DFT (r2SCAN) predicts that Zr16BC15 in Im-3m, cubic (no spin) has a density of 6.51 g/cm³, a cohesive energy of 7.57 eV/atom and a states at Fermi level of 0.142 per eV per atom.